First-principles data

Crystal, Symmetry, Case, Method, Remark, Result
low quartz (SiO₂), -, "N–Sn defect pair (N_O–Sn_Si), lowest-energy configuration for each charge state", HSE06, the supercell may bias an open shell's anisotropy; not checked against measurements, "P_min (q = 0), lowest principal value of the elastic dipole tensor P_ij (P > 0 for expansion) -0.1 eV; second-largest principal component of the elastic dipole tensor for charge state 0 (positive if the defect expands the lattice) 2.9 eV; largest eigenvalue of the defect force-dipole tensor at charge 0 (positive when the defect expands the lattice) 6.5 eV"
monoclinic HfO₂, P2₁/c, "Si–Li defect pair (Si_Hf–Liᵢ), lowest-energy configuration for each charge state", HSE06, not checked against measurements, "lowest principal value of the force dipole tensor at defect charge q = -1, Fermi level at the top of the valence band (positive when it dilates the crystal) 6.5 eV; middle principal elastic dipole moment at charge -1, Fermi level at VBM (sign convention: positive expands the crystal) 9.8 eV; highest elastic dipole principal value for the defect with charge -1, Fermi level at the top of the valence band (expansion positive) 21.6 eV"
zinc-blende ZnSe, F-43m, "vacancy of Se next to a vacancy of Zn, in its lowest form at each charge", HSE06, not checked against measurements, "lowest principal value of the force dipole tensor at defect charge q = +1, Fermi level at the top of the valence band (positive when it dilates the crystal) 1.4 eV; middle principal elastic dipole moment at charge +1, Fermi level at VBM (sign convention: positive expands the crystal) 3.4 eV; highest elastic dipole principal value for the defect with charge +1, Fermi level at the top of the valence band (expansion positive) 5.0 eV"
cubic Sc₂O₃, Ia3̄, "N–N defect pair (N_O–N_O), lowest-energy configuration for each charge state", r2SCAN, the supercell may bias an open shell's anisotropy; not checked against measurements, "lowest principal value of the force dipole tensor at defect charge q = +2, Fermi level at the top of the valence band (positive when it dilates the crystal) 1.1 eV; middle principal elastic dipole moment at charge +2, Fermi level at VBM (sign convention: positive expands the crystal) 8.4 eV; highest elastic dipole principal value for the defect with charge +2, Fermi level at the top of the valence band (expansion positive) 13.0 eV"
wurtzite ZnO, -, "Al–Li defect pair (Al_Zn–Li_Zn), lowest-energy configuration for each charge state", HSE06, not checked against measurements, "P_min (q = 0), lowest principal value of the elastic dipole tensor P_ij (P > 0 for expansion) -6.5 eV; second-largest principal component of the elastic dipole tensor for charge state 0 (positive if the defect expands the lattice) -6.2 eV; largest eigenvalue of the defect force-dipole tensor at charge 0 (positive when the defect expands the lattice) -5.8 eV"
4H-SiC, P6₃mc, "P–C defect pair (P_Si–Cᵢ), lowest-energy configuration for each charge state", DD-r2SCAN, not checked against measurements, "P_min (q = 0), lowest principal value of the elastic dipole tensor P_ij (P > 0 for expansion) 1.8 eV; second-largest principal component of the elastic dipole tensor for charge state 0 (positive if the defect expands the lattice) 4.9 eV; largest eigenvalue of the defect force-dipole tensor at charge 0 (positive when the defect expands the lattice) 36.2 eV"
c-In₂O₃, -, "Sn–O defect pair (Sn_In–Oᵢ), lowest-energy configuration for each charge state", HSE06, not checked against measurements, "lowest principal value of the force dipole tensor at defect charge q = -1, Fermi level at the top of the valence band (positive when it dilates the crystal) 1.5 eV; middle principal elastic dipole moment at charge -1, Fermi level at VBM (sign convention: positive expands the crystal) 7.8 eV; highest elastic dipole principal value for the defect with charge -1, Fermi level at the top of the valence band (expansion positive) 9.2 eV"
wurtzite GaN, P6₃mc, "Fe–Zn defect pair (Fe_Ga–Zn_Ga), lowest-energy configuration for each charge state", DD-r2SCAN, not checked against measurements, "lowest principal value of the force dipole tensor at defect charge q = -1, Fermi level at the top of the valence band (positive when it dilates the crystal) 3.3 eV; middle principal elastic dipole moment at charge -1, Fermi level at VBM (sign convention: positive expands the crystal) 3.3 eV; highest elastic dipole principal value for the defect with charge -1, Fermi level at the top of the valence band (expansion positive) 5.2 eV"
baddeleyite (ZrO₂), -, "C–Ga defect pair (C_O–Ga_Zr), lowest-energy configuration for each charge state", HSE06, not checked against measurements, "lowest principal value of the force dipole tensor at defect charge q = +1, Fermi level at the top of the valence band (positive when it dilates the crystal) -5.6 eV; middle principal elastic dipole moment at charge +1, Fermi level at VBM (sign convention: positive expands the crystal) -0.3 eV; highest elastic dipole principal value for the defect with charge +1, Fermi level at the top of the valence band (expansion positive) 10.9 eV"
theta-Al₂O₃, -, "Ar in an interstitial position, at the global minimum of its migration energy profile", PBEsol, not checked against measurements, "P_min (q = 0), lowest principal value of the elastic dipole tensor P_ij (P > 0 for expansion) 14.7 eV; second-largest principal component of the elastic dipole tensor for charge state 0 (positive if the defect expands the lattice) 23.0 eV; largest eigenvalue of the defect force-dipole tensor at charge 0 (positive when the defect expands the lattice) 25.5 eV"
cubic Y₂O₃, -, "Ca–Si defect pair (Ca_Y–Si_Y), lowest-energy configuration for each charge state", DD-r2SCAN, not checked against measurements, "P_min (q = 0), lowest principal value of the elastic dipole tensor P_ij (P > 0 for expansion) -13.1 eV; second-largest principal component of the elastic dipole tensor for charge state 0 (positive if the defect expands the lattice) -10.1 eV; largest eigenvalue of the defect force-dipole tensor at charge 0 (positive when the defect expands the lattice) -7.2 eV"
rock-salt TaC, Fm-3m, Co on Ta's site, PBEsol, not checked against measurements, "P_min, lowest principal value of the elastic dipole tensor P_ij (P > 0 for expansion) -5.2 eV; second-largest principal component of the elastic dipole tensor (positive if the defect expands the lattice) -5.2 eV; largest principal value of the elastic dipole tensor (positive for lattice expansion) -4.9 eV"
α-BeO, -, "Li–H defect pair (Li_Be–Hᵢ), lowest-energy configuration for each charge state", DD-r2SCAN, not checked against measurements, "lowest principal value of the force dipole tensor at defect charge q = +1, Fermi level at the top of the valence band (positive when it dilates the crystal) 6.9 eV; middle principal elastic dipole moment at charge +1, Fermi level at VBM (sign convention: positive expands the crystal) 8.2 eV; highest elastic dipole principal value for the defect with charge +1, Fermi level at the top of the valence band (expansion positive) 16.4 eV"
hexagonal La₂O₃, P3̄m1, "Sc–vacancy defect pair (Sc_La–V_La), at the global minimum of its migration energy profile", DD-r2SCAN, a rival form or path lies close; not checked against measurements, "lowest principal value of the force dipole tensor at defect charge q = -3, Fermi level at the top of the valence band (positive when it dilates the crystal) -1.8 eV; middle principal elastic dipole moment at charge -3, Fermi level at VBM (sign convention: positive expands the crystal) 1.9 eV; highest elastic dipole principal value for the defect with charge -3, Fermi level at the top of the valence band (expansion positive) 2.1 eV"
cassiterite (SnO₂), -, "Cr incorporated on the Sn sublattice, lowest-energy configuration for each charge state", DD-r2SCAN, the supercell may bias an open shell's anisotropy; not checked against measurements, "P_min (q = 0), lowest principal value of the elastic dipole tensor P_ij (P > 0 for expansion) -13.2 eV; second-largest principal component of the elastic dipole tensor for charge state 0 (positive if the defect expands the lattice) -12.0 eV; largest eigenvalue of the defect force-dipole tensor at charge 0 (positive when the defect expands the lattice) -9.8 eV"
beta-Si₃N₄, -, "Al–Mg defect pair (Al_Si–Mg_Si), lowest-energy configuration for each charge state", DD-r2SCAN, the pair may not be bound; the supercell may bias an open shell's anisotropy; not checked against measurements, "lowest principal value of the force dipole tensor at defect charge q = -2, Fermi level at the top of the valence band (positive when it dilates the crystal) 18.6 eV; middle principal elastic dipole moment at charge -2, Fermi level at VBM (sign convention: positive expands the crystal) 27.0 eV; highest elastic dipole principal value for the defect with charge -2, Fermi level at the top of the valence band (expansion positive) 27.7 eV"
zinc-blende GaSb, F4̄3m, "Cr incorporated on the Ga sublattice, lowest-energy configuration for each charge state", HSE06, not checked against measurements, "P_min (q = 0), lowest principal value of the elastic dipole tensor P_ij (P > 0 for expansion) -1.8 eV; second-largest principal component of the elastic dipole tensor for charge state 0 (positive if the defect expands the lattice) -0.9 eV; largest eigenvalue of the defect force-dipole tensor at charge 0 (positive when the defect expands the lattice) 5.2 eV"
C, Fd-3m, "Al on C's site next to Ge on C's site, in its lowest form at each charge", HSE06, the pair may not be bound, "lowest principal value of the force dipole tensor at defect charge q = -1, Fermi level at the top of the valence band (positive when it dilates the crystal) 52.8 eV; middle principal elastic dipole moment at charge -1, Fermi level at VBM (sign convention: positive expands the crystal) 64.8 eV; highest elastic dipole principal value for the defect with charge -1, Fermi level at the top of the valence band (expansion positive) 64.8 eV"
wurtzite AlN, P6₃mc, "Ca–Zn defect pair (Ca_Al–Zn_Al), lowest-energy configuration for each charge state", HSE06, not checked against measurements, "P_min (q = 0), lowest principal value of the elastic dipole tensor P_ij (P > 0 for expansion) 16.0 eV; second-largest principal component of the elastic dipole tensor for charge state 0 (positive if the defect expands the lattice) 23.3 eV; largest eigenvalue of the defect force-dipole tensor at charge 0 (positive when the defect expands the lattice) 23.7 eV"
beta-Ga2O3, C2/m, "Zn on Ga's site next to interstitial Li, in its lowest form at each charge", r2SCAN, the supercell may bias an open shell's anisotropy; not checked against measurements, "lowest principal value of the force dipole tensor at defect charge q = +1, Fermi level at the top of the valence band (positive when it dilates the crystal) 1.9 eV; middle principal elastic dipole moment at charge +1, Fermi level at VBM (sign convention: positive expands the crystal) 8.3 eV; highest elastic dipole principal value for the defect with charge +1, Fermi level at the top of the valence band (expansion positive) 15.4 eV"
zinc-blende CdTe, F4̄3m, "P–vacancy defect pair (P_Te–V_Te), lowest-energy configuration for each charge state", HSE06, not checked against measurements, "lowest principal value of the force dipole tensor at defect charge q = +1, Fermi level at the top of the valence band (positive when it dilates the crystal) 2.2 eV; middle principal elastic dipole moment at charge +1, Fermi level at VBM (sign convention: positive expands the crystal) 2.2 eV; highest elastic dipole principal value for the defect with charge +1, Fermi level at the top of the valence band (expansion positive) 3.0 eV"
anatase TiO₂, -, "Ni in an interstitial position, at the global minimum of its migration energy profile", r2SCAN, a rival form or path lies close; the supercell may bias an open shell's anisotropy; not checked against measurements, "lowest principal value of the force dipole tensor at defect charge q = +2, Fermi level at the top of the valence band (positive when it dilates the crystal) 5.9 eV; middle principal elastic dipole moment at charge +2, Fermi level at VBM (sign convention: positive expands the crystal) 11.2 eV; highest elastic dipole principal value for the defect with charge +2, Fermi level at the top of the valence band (expansion positive) 13.3 eV"
zinc-blende AlAs, F4̄3m, "Te–vacancy defect pair (Te_As–V_As), lowest-energy configuration for each charge state", HSE06, the pair may not be bound; not checked against measurements, "lowest principal value of the force dipole tensor at defect charge q = +2, Fermi level at the top of the valence band (positive when it dilates the crystal) -3.7 eV; middle principal elastic dipole moment at charge +2, Fermi level at VBM (sign convention: positive expands the crystal) 4.0 eV; highest elastic dipole principal value for the defect with charge +2, Fermi level at the top of the valence band (expansion positive) 4.8 eV"
hafnon (HfSiO₄), -, "F–Y defect pair (F_O–Y_Hf), lowest-energy configuration for each charge state", DD-r2SCAN, not checked against measurements, "P_min (q = 0), lowest principal value of the elastic dipole tensor P_ij (P > 0 for expansion) 11.3 eV; second-largest principal component of the elastic dipole tensor for charge state 0 (positive if the defect expands the lattice) 12.7 eV; largest eigenvalue of the defect force-dipole tensor at charge 0 (positive when the defect expands the lattice) 16.3 eV"